First-principles data

formula, symmetry, theory, remark, result
beta-zirconium monosilicide, -, r2SCAN, not checked against measurements, contribution of closed electron sheets to the total Fermi surface area 62 %; open Fermi surface sheets as a percentage of total Fermi surface area 38 %
LiCu2Si, Fm-3m, r2SCAN, not checked against measurements, "open Fermi surface sheets as a percentage of total Fermi surface area 92 %; Sh,closed/SFS (area ratio, closed hole pockets to total Fermi surface) 8 %"
PdAl2, Fm-3m, r2SCAN, not checked against measurements, "open Fermi surface sheets as a percentage of total Fermi surface area 85 %; Sh,closed/SFS (area ratio, closed hole pockets to total Fermi surface) 15 %"
TiRe, Pm-3m, r2SCAN, not checked against measurements, "open Fermi surface sheets as a percentage of total Fermi surface area 36 %; Sh,closed/SFS (area ratio, closed hole pockets to total Fermi surface) 65 %"
Li2AuIn, F-43m, r2SCAN, not checked against measurements, "open Fermi surface sheets as a percentage of total Fermi surface area 88 %; Sh,closed/SFS (area ratio, closed hole pockets to total Fermi surface) 12 %"
LaPt, Cmcm, r2SCAN, not checked against measurements, open Fermi surface sheets as a percentage of total Fermi surface area 98 %; contribution of closed electron sheets to the total Fermi surface area 2 %
delta-titanium nitride, -, r2SCAN, not checked against measurements, open Fermi surface sheets as a percentage of total Fermi surface area 89 %; contribution of closed electron sheets to the total Fermi surface area 11 %
MnP-type iridium monosilicide, -, r2SCAN, not checked against measurements; the lattice has imaginary phonons at 295 K in one or more functionals, "open Fermi surface sheets as a percentage of total Fermi surface area 52 %; Sh,closed/SFS (area ratio, closed hole pockets to total Fermi surface) 47 %"
PdAl, P213, r2SCAN, not checked against measurements, "Sh,closed/SFS (area ratio, closed hole pockets to total Fermi surface) 66 %; contribution of closed electron sheets to the total Fermi surface area 35 %"
Ru2B3, P63/mmc, r2SCAN, not checked against measurements, "open Fermi surface sheets as a percentage of total Fermi surface area 65 %; Sh,closed/SFS (area ratio, closed hole pockets to total Fermi surface) 35 %"
tetragonal tin monophosphide, -, r2SCAN, not checked against measurements, open Fermi surface sheets as a percentage of total Fermi surface area 100 %
rock-salt zirconium nitride, -, r2SCAN, not checked against measurements, open Fermi surface sheets as a percentage of total Fermi surface area 91 %; contribution of closed electron sheets to the total Fermi surface area 9 %